Calculated properties

Task: estimate the LAK on r2SCAN geometries result for a Ga atom (with a share of the trapped electrons; neighbours O at 1.83, 1.93 and 2.04 Å; nearest metal In at 2.81 Å; 1.52 Å from the defect) at an O vacancy (charge 0; the missing O was bonded to 1 In and 2 Ga; nearest metals Ga at 1.5 Å, In at 1.9 Å, Ga at 2.7 Å, Zn at 3.2 Å and Zn at 3.3 Å) in amorphous InGaZnO4 of low density (4.75 g/cm³) (remark: such values missed their lab check; a learned potential made the glass).
Answer: ⁷¹Ga QCC (C_Q) 26.3 MHz and asymmetry parameter η of the electric field gradient tensor 0.73